DFT results

- GdLuHg2 (P4/mmm): r²SCAN 5d orbital population per Gd atom (occupied states) 2.5, occupied Gd 5d band center relative to the Fermi level -1.77 eV, 4f orbital population per Gd atom (occupied states) 7.0, occupied Gd 4f band center relative to the Fermi level -5.75 eV, 5d orbital population per Lu atom (occupied states) 2.5, occupied Lu 5d band center relative to the Fermi level -2.50 eV
- CrMo2Te2Se4 (Pc): r2SCAN+rVV10 5p orbital population per Te atom (occupied states) 4.2, occupied Te 5p band center relative to the Fermi level -3.23 eV, 4p orbital population per Se atom (occupied states) 4.2, occupied Se 4p band center relative to the Fermi level -3.87 eV
- Rb3Np2PuS6 (C2/m): r2SCAN+rVV10 4p orbital population per Rb atom (occupied states) 6.0, occupied Rb 4p band centre relative to the VBM -11.80 eV, 6d orbital population per Np atom (occupied states) 1.9, 5f orbital population per Np atom (occupied states) 4.2, occupied Np 5f band centre relative to the VBM -0.64 eV, 6d orbital population per Pu atom (occupied states) 2.0
- CsPaGeO5 (C2/c): r²SCAN 5p orbital population per Cs atom (occupied states) 5.9, occupied Cs 5p band centre relative to the VBM -5.86 eV, 6d orbital population per Pa atom (occupied states) 1.6, occupied Pa 6d band centre relative to the VBM -2.98 eV, 5f orbital population per Pa atom (occupied states) 1.5, occupied Pa 5f band centre relative to the VBM -1.71 eV